HSE12s run on C2N2Nb3Ti in I4/mmm finished: computed bandgap energy = 0.00 eV
r2SCAN+rVV10 run on FeGe2Mo5 in P-4m2 (remark: doubtful: it includes the strain energy of another functional's geometry) finished: excess enthalpy over a mechanical mixture of Pm-3n Fe3Ge and Pm-3n Mo3Ge = 112.7 meV/atom